LaAu2Sn (P63/mmc) by DFT (r2SCAN) -> abs. cross section per particle volume (small sphere in water, 400–700 nm) 18 μm²/μm³, abs. cross section per particle volume (small sphere in water, 700–1350 nm) 6.9 μm²/μm³
tetragonal Hf2NiPdCu2Al2 (P-4m2) by DFT (r2SCAN) -> abs. cross section per particle volume (small sphere in water, 400–700 nm) 16 μm²/μm³, abs. cross section per particle volume (small sphere in water, 700–1350 nm) 5.3 μm²/μm³
tetragonal HfCoBC (P4/nmm) by DFT (r2SCAN) -> abs. cross section per particle volume (small sphere in water, 400–700 nm) 16 μm²/μm³, abs. cross section per particle volume (small sphere in water, 700–1350 nm) 4.3 μm²/μm³
Mn3C (Cmcm) by DFT (r2SCAN) -> abs. cross section per particle volume (small sphere in water, 400–700 nm) 11 μm²/μm³, abs. cross section per particle volume (small sphere in water, 700–1350 nm) 4.2 μm²/μm³
tetragonal Pd-Cu-Zn compound Pd3Cu2Zn (P4/mmm) by DFT (r2SCAN) -> abs. cross section per particle volume (small sphere in water, 400–700 nm) 20 μm²/μm³, abs. cross section per particle volume (small sphere in water, 700–1350 nm) 4.5 μm²/μm³
cubic Nb-W-Mn compound NbWMn4 (F-43m) by DFT (r2SCAN) -> abs. cross section per particle volume (small sphere in water, 400–700 nm) 10 μm²/μm³, abs. cross section per particle volume (small sphere in water, 700–1350 nm) 3.4 μm²/μm³
tetragonal ordered ScSb0.2As0.8 (I4/m) by DFT (r2SCAN) -> abs. cross section per particle volume (small sphere in water, 400–700 nm) 12 μm²/μm³, abs. cross section per particle volume (small sphere in water, 700–1350 nm) 4.0 μm²/μm³
tetragonal Y-Rh-Sn compound Y5Rh2Sn (I4/mcm) by DFT (r2SCAN) -> abs. cross section per particle volume (small sphere in water, 400–700 nm) 17 μm²/μm³, abs. cross section per particle volume (small sphere in water, 700–1350 nm) 6.1 μm²/μm³
monoclinic Ca-Ir-Pt compound Ca4IrPt (C2/c) by DFT (r2SCAN) -> abs. cross section per particle volume (small sphere in water, 400–700 nm) 27 μm²/μm³, abs. cross section per particle volume (small sphere in water, 700–1350 nm) 7.4 μm²/μm³
cubic Ti-Pd-Au-Ga compound TiPdAuGa (F-43m) by DFT (r2SCAN) -> abs. cross section per particle volume (small sphere in water, 400–700 nm) 12 μm²/μm³, abs. cross section per particle volume (small sphere in water, 700–1350 nm) 7.3 μm²/μm³
tetragonal Sc-Pt-Ga compound Sc3PtGa2 (P4/mmm) by DFT (r2SCAN) -> abs. cross section per particle volume (small sphere in water, 400–700 nm) 17 μm²/μm³, abs. cross section per particle volume (small sphere in water, 700–1350 nm) 4.3 μm²/μm³
ScCuIn2 (I4/mmm) by DFT (r2SCAN) -> abs. cross section per particle volume (small sphere in water, 400–700 nm) 15 μm²/μm³, abs. cross section per particle volume (small sphere in water, 700–1350 nm) 4.4 μm²/μm³
LiPt2CdGa2 (P-3m1) by DFT (r2SCAN) -> abs. cross section per particle volume (small sphere in water, 400–700 nm) 25 μm²/μm³, abs. cross section per particle volume (small sphere in water, 700–1350 nm) 2.8 μm²/μm³
BaMg2AgAu4 (R-3m) by DFT (r2SCAN) -> abs. cross section per particle volume (small sphere in water, 400–700 nm) 19 μm²/μm³, abs. cross section per particle volume (small sphere in water, 700–1350 nm) 3.5 μm²/μm³
orthorhombic La-Cu-Zn compound La3Cu3Zn8 (Immm) by DFT (r2SCAN) -> abs. cross section per particle volume (small sphere in water, 400–700 nm) 19 μm²/μm³, abs. cross section per particle volume (small sphere in water, 700–1350 nm) 4.2 μm²/μm³
monoclinic hafnium zirconium titanium nitride (Hf2ZrTi3N6) (C2/m) by DFT (r2SCAN) -> abs. cross section per particle volume (small sphere in water, 400–700 nm) 52 μm²/μm³, abs. cross section per particle volume (small sphere in water, 700–1350 nm) 1.7 μm²/μm³
tetragonal Sc-Ir-Au compound Sc2IrAu (P4/mmm) by DFT (r2SCAN) -> abs. cross section per particle volume (small sphere in water, 400–700 nm) 23 μm²/μm³, abs. cross section per particle volume (small sphere in water, 700–1350 nm) 6.3 μm²/μm³
tetragonal strontium platinum zinc silicide (Sr2Pt4ZnSi3) (P-4m2) by DFT (r2SCAN) -> abs. cross section per particle volume (small sphere in water, 400–700 nm) 26 μm²/μm³, abs. cross section per particle volume (small sphere in water, 700–1350 nm) 6.4 μm²/μm³
rhombohedral yttrium zinc selenide (Y2ZnSe) (R-3m) by DFT (r2SCAN) -> abs. cross section per particle volume (small sphere in water, 400–700 nm) 25 μm²/μm³, abs. cross section per particle volume (small sphere in water, 700–1350 nm) 9.8 μm²/μm³
MgRh4Ir (C2/m) by DFT (r2SCAN) -> abs. cross section per particle volume (small sphere in water, 400–700 nm) 8.9 μm²/μm³, abs. cross section per particle volume (small sphere in water, 700–1350 nm) 1.9 μm²/μm³
tetragonal strontium lanthanum telluride (SrLa4Te5) (I4/mmm) by r2SCAN+rVV10 -> abs. cross section per particle volume (small sphere in water, 400–700 nm) 14 μm²/μm³, abs. cross section per particle volume (small sphere in water, 700–1350 nm) 25 μm²/μm³
hexagonal Y-Mg-Au-Al compound Y3Mg3Au2Al (P-62m) by DFT (r2SCAN) -> abs. cross section per particle volume (small sphere in water, 400–700 nm) 21 μm²/μm³, abs. cross section per particle volume (small sphere in water, 700–1350 nm) 4.8 μm²/μm³
Mg2Pt2Ga (C2/c) by DFT (r2SCAN) -> abs. cross section per particle volume (small sphere in water, 400–700 nm) 20 μm²/μm³, abs. cross section per particle volume (small sphere in water, 700–1350 nm) 5.5 μm²/μm³
cubic Mg-Rh-Cu-Ga compound MgRhCuGa (F-43m) by DFT (r2SCAN) -> abs. cross section per particle volume (small sphere in water, 400–700 nm) 29 μm²/μm³, abs. cross section per particle volume (small sphere in water, 700–1350 nm) 4.5 μm²/μm³
Mg5PdPt6 (Immm) by DFT (r2SCAN) -> abs. cross section per particle volume (small sphere in water, 400–700 nm) 19 μm²/μm³, abs. cross section per particle volume (small sphere in water, 700–1350 nm) 5.1 μm²/μm³
hexagonal Hf-Mn compound HfMn2 (P6_3/mmc) by DFT (r2SCAN) -> abs. cross section per particle volume (small sphere in water, 400–700 nm) 13 μm²/μm³, abs. cross section per particle volume (small sphere in water, 700–1350 nm) 3.7 μm²/μm³
trigonal Ba-La-Pd-Ga compound BaLaPd2Ga2 (P-3m1) by DFT (r2SCAN) -> abs. cross section per particle volume (small sphere in water, 400–700 nm) 31 μm²/μm³, abs. cross section per particle volume (small sphere in water, 700–1350 nm) 5.6 μm²/μm³
cubic nickel germanide (NiGe2) (Fm-3m) by DFT (r2SCAN) -> abs. cross section per particle volume (small sphere in water, 400–700 nm) 12 μm²/μm³, abs. cross section per particle volume (small sphere in water, 700–1350 nm) 6.2 μm²/μm³
orthorhombic titanium niobium carbide (TiNb3C4) (Cmmm) by DFT (r2SCAN) -> abs. cross section per particle volume (small sphere in water, 400–700 nm) 14 μm²/μm³, abs. cross section per particle volume (small sphere in water, 700–1350 nm) 9.6 μm²/μm³
Ba2AgIn3Ge4 (P-4m2) by DFT (r2SCAN) -> abs. cross section per particle volume (small sphere in water, 400–700 nm) 14 μm²/μm³, abs. cross section per particle volume (small sphere in water, 700–1350 nm) 5.9 μm²/μm³
monoclinic Ba-In-Al compound Ba2In2Al (C2/m) by DFT (r2SCAN) -> abs. cross section per particle volume (small sphere in water, 400–700 nm) 17 μm²/μm³, abs. cross section per particle volume (small sphere in water, 700–1350 nm) 6.5 μm²/μm³
BaCaAl4 (P-3m1) by DFT (r2SCAN) -> abs. cross section per particle volume (small sphere in water, 400–700 nm) 16 μm²/μm³, abs. cross section per particle volume (small sphere in water, 700–1350 nm) 4.6 μm²/μm³